Calculated properties

According to r2SCAN, an O atom (neighbours In at 2.06 Å (which has 5 O), In at 2.10 Å (4 O), In at 2.13 Å (6 O); 3.39 Å from the defect) at an O vacancy (charge +1; the missing O was bonded to 3 In and 1 Zn; nearest metals Zn at 1.9 Å, In at 2.1 Å, In at 2.4 Å, In at 2.7 Å and Zn at 3.6 Å) in amorphous In-Ga-Zn-O (In:Ga:Zn = 1:1:2) (remark: not checked against measurements; a learned potential made the glass; it may ionize in a larger cell; this form is never the stable one in HSE06) has a Fermi contact coupling A_iso of ¹⁷O of -52.8 MHz, a smallest-magnitude ¹⁷O A-tensor principal component of -42.5 MHz, a ¹⁷O hyperfine principal value (intermediate in magnitude) of -42.8 MHz and a ¹⁷O HFC tensor principal value of greatest magnitude of -73.1 MHz. According to r2SCAN, an O atom (neighbours Ga at 1.88 Å (which has 5 O), In at 2.09 Å (4 O), In at 2.11 Å (6 O); 3.06 Å from the defect) at an O vacancy (charge +1; the missing O was bonded to 3 In and 1 Zn; nearest metals In at 2.2 Å, In at 2.3 Å, Zn at 2.6 Å, In at 2.6 Å and Ga at 3.3 Å) in amorphous In-Ga-Zn-O (In:Ga:Zn = 4:1:1) (remark: not checked against measurements; a learned potential made the glass; it may ionize in a larger cell; this form is never the stable one in HSE06) has a Fermi contact coupling A_iso of ¹⁷O of -49.5 MHz, a smallest-magnitude ¹⁷O A-tensor principal component of -42.7 MHz, a ¹⁷O hyperfine principal value (intermediate in magnitude) of -43.2 MHz and a ¹⁷O HFC tensor principal value of greatest magnitude of -62.7 MHz. At the r2SCAN level, an O atom (neighbours Ga at 1.84 Å (which has 4 O), Ga at 1.85 Å (3 O), Zn at 1.93 Å (4 O); 3.35 Å from the defect) at an O vacancy holding one H (charge 0; as H on metal; the missing O was bonded to 2 Ga and 1 Zn; nearest metals Zn at 1.8 Å, Ga at 1.9 Å, Ga at 1.9 Å, Zn at 3.2 Å and In at 3.3 Å) in non-crystalline InGaZnO4 (remark: not checked against measurements; a learned potential made the glass; it may ionize in a larger cell; this form is never the stable one in HSE06) shows a Fermi contact coupling A_iso of ¹⁷O of -66.8 MHz, a smallest-magnitude ¹⁷O A-tensor principal component of -53.3 MHz, a ¹⁷O hyperfine principal value (intermediate in magnitude) of -53.6 MHz and a ¹⁷O HFC tensor principal value of greatest magnitude of -93.5 MHz. According to HSE06 on r2SCAN geometries, an O atom (neighbours In at 2.07 Å (which has 4 O), In at 2.22 Å (5 O), In at 2.25 Å (6 O), In at 2.35 Å (6 O); 2.72 Å from the defect) at an O vacancy (charge +1; the missing O was bonded to 3 In; nearest metals In at 2.1 Å, In at 2.1 Å, In at 2.1 Å, Ga at 3.5 Å and In at 3.8 Å) in amorphous In-Ga-Zn-O (In:Ga:Zn = 3:1:1) (remark: not checked against measurements; a learned potential made the glass; this form is never the stable one in HSE06) has a Fermi contact coupling A_iso of ¹⁷O of -68.1 MHz, a smallest-magnitude ¹⁷O A-tensor principal component of -51.5 MHz, a ¹⁷O hyperfine principal value (intermediate in magnitude) of -53.1 MHz and a ¹⁷O HFC tensor principal value of greatest magnitude of -99.6 MHz. According to r2SCAN, an O atom (neighbours Ga at 1.83 Å (which has 3 O), Zn at 1.99 Å (4 O), In at 2.12 Å (5 O); 2.9 Å from the defect) at an O vacancy holding one H (charge 0; as H on metal; the missing O was bonded to 1 In, 2 Ga and 1 Zn; nearest metals Ga at 1.7 Å, In at 1.8 Å, Ga at 2.1 Å, Zn at 2.6 Å and Zn at 3.6 Å) in amorphous In-Ga-Zn-O (In:Ga:Zn = 1:2:1) (remark: not checked against measurements; a learned potential made the glass; this form is never the stable one in HSE06) has a Fermi contact coupling A_iso of ¹⁷O of -37.5 MHz, a smallest-magnitude ¹⁷O A-tensor principal component of -25.9 MHz, a ¹⁷O hyperfine principal value (intermediate in magnitude) of -26.4 MHz and a ¹⁷O HFC tensor principal value of greatest magnitude of -60.3 MHz. At the LAK on r2SCAN geometries level, an O atom (neighbours Ga at 1.82 Å (which has 4 O), Zn at 1.92 Å (2 O), In at 2.07 Å (5 O); 3.2 Å from the defect) at an O vacancy (charge +1; the missing O was bonded to 1 Ga and 3 Zn; nearest metals Zn at 1.7 Å, Zn at 1.7 Å, Zn at 2.5 Å, Ga at 2.8 Å and Zn at 3.1 Å) in amorphous In-Ga-Zn-O (In:Ga:Zn = 1:3:6) (remark: not checked against measurements; a learned potential made the glass; this form is never the stable one in HSE06) shows a Fermi contact coupling A_iso of ¹⁷O of -49.7 MHz, a smallest-magnitude ¹⁷O A-tensor principal component of -41.9 MHz, a ¹⁷O hyperfine principal value (intermediate in magnitude) of -42.2 MHz and a ¹⁷O HFC tensor principal value of greatest magnitude of -65.1 MHz. According to HSE06 on r2SCAN geometries, an O atom (neighbours Ga at 1.84 Å (which has 3 O), Zn at 1.92 Å (4 O), Zn at 1.95 Å (4 O); 3.33 Å from the defect) at an O vacancy holding one H (charge 0; as H on metal; the missing O was bonded to 2 Ga and 1 Zn; nearest metals Ga at 1.6 Å, Ga at 2.0 Å, Zn at 2.2 Å, Ga at 3.3 Å and Ga at 3.5 Å) in amorphous ternary oxide containing gallium and zinc in a mole ratio of 1 to 1 (remark: not checked against measurements; a learned potential made the glass; it may ionize in a larger cell; this form is never the stable one in HSE06) has a Fermi contact coupling A_iso of ¹⁷O of -67.9 MHz, a smallest-magnitude ¹⁷O A-tensor principal component of -57.5 MHz, a ¹⁷O hyperfine principal value (intermediate in magnitude) of -58.0 MHz and a ¹⁷O HFC tensor principal value of greatest magnitude of -88.2 MHz. At the LAK on r2SCAN geometries level, an O atom (neighbours Zn at 1.97 Å (which has 4 O), Zn at 2.03 Å (4 O), In at 2.19 Å (5 O), In at 2.39 Å (6 O); H at 2.18 Å; 2.18 Å from the defect) at interstitial H (charge 0; as H on metal; nearest metals Zn at 1.7 Å, Zn at 1.9 Å, In at 2.1 Å, In at 2.7 Å and Zn at 3.1 Å) in amorphous ternary oxide containing indium and zinc in a mole ratio of 1 to 3 (remark: a learned potential made the glass; the structure isn't a minimum in HSE06; this form is never the stable one in HSE06) shows a Fermi contact coupling A_iso of ¹⁷O of -44.0 MHz, a smallest-magnitude ¹⁷O A-tensor principal component of -21.8 MHz, a ¹⁷O hyperfine principal value (intermediate in magnitude) of -21.9 MHz and a ¹⁷O HFC tensor principal value of greatest magnitude of -88.4 MHz. At the HSE06 on r2SCAN geometries level, an O atom (neighbours Ga at 1.84 Å (which has 4 O), In at 2.12 Å (5 O), In at 2.30 Å (5 O); 2.86 Å from the defect) at an O vacancy (charge +1; the missing O was bonded to 2 In, 1 Ga and 1 Zn; nearest metals In at 1.7 Å, Ga at 1.8 Å, Zn at 2.6 Å, In at 2.6 Å and Ga at 3.7 Å) in amorphous In-Ga-Zn oxide (In:Ga:Zn = 1:3:2) (remark: not checked against measurements; a learned potential made the glass; this form is never the stable one in HSE06) shows a Fermi contact coupling A_iso of ¹⁷O of -34.5 MHz, a smallest-magnitude ¹⁷O A-tensor principal component of -23.6 MHz, a ¹⁷O hyperfine principal value (intermediate in magnitude) of -23.8 MHz and a ¹⁷O HFC tensor principal value of greatest magnitude of -56.3 MHz. At the LAK on r2SCAN geometries level, an O atom (neighbours Zn at 1.93 Å (which has 3 O), In at 2.06 Å (5 O), Zn at 2.08 Å (4 O); 2.64 Å from the defect) at an O vacancy (charge +1; the missing O was bonded to 3 In and 1 Zn; nearest metals Zn at 1.8 Å, In at 2.1 Å, In at 2.1 Å, In at 2.9 Å and In at 3.1 Å) in amorphous ternary oxide containing indium and zinc in a mole ratio of 1 to 1 (remark: not checked against measurements; a learned potential made the glass; it may ionize in a larger cell; this form is never the stable one in HSE06) shows a Fermi contact coupling A_iso of ¹⁷O of -33.1 MHz, a smallest-magnitude ¹⁷O A-tensor principal component of -20.2 MHz, a ¹⁷O hyperfine principal value (intermediate in magnitude) of -20.5 MHz and a ¹⁷O HFC tensor principal value of greatest magnitude of -58.7 MHz. According to HSE06 on r2SCAN geometries, an O atom (neighbours Ga at 1.90 Å (which has 5 O), Ga at 1.91 Å (5 O), Ga at 1.92 Å (4 O), Ga at 2.35 Å (6 O); 2.89 Å from the defect) at an O vacancy (charge +1; the missing O was bonded to 3 Ga; nearest metals Ga at 1.7 Å, Ga at 1.9 Å, Ga at 2.0 Å, Ga at 3.1 Å and Ga at 3.4 Å) in amorphous Ga2O3 (remark: not checked against measurements; a learned potential made the glass; this form is never the stable one in HSE06) has a Fermi contact coupling A_iso of ¹⁷O of -42.5 MHz, a smallest-magnitude ¹⁷O A-tensor principal component of -32.7 MHz, a ¹⁷O hyperfine principal value (intermediate in magnitude) of -32.8 MHz and a ¹⁷O HFC tensor principal value of greatest magnitude of -62.0 MHz. According to r2SCAN, an O atom (neighbours Ga at 1.82 Å (which has 4 O), Zn at 2.02 Å (4 O), In at 2.12 Å (5 O); 2.85 Å from the defect) at an O vacancy (charge +1; the missing O was bonded to 1 In, 1 Ga and 2 Zn; nearest metals Zn at 2.1 Å, Zn at 2.1 Å, In at 2.5 Å, Ga at 2.9 Å and Ga at 3.2 Å) in amorphous In-Ga-Zn-O (In:Ga:Zn = 3:1:2) (remark: not checked against measurements; a learned potential made the glass; it may ionize in a larger cell; this form is never the stable one in HSE06) has a Fermi contact coupling A_iso of ¹⁷O of -39.0 MHz, a smallest-magnitude ¹⁷O A-tensor principal component of -34.9 MHz, a ¹⁷O hyperfine principal value (intermediate in magnitude) of -35.1 MHz and a ¹⁷O HFC tensor principal value of greatest magnitude of -47.1 MHz.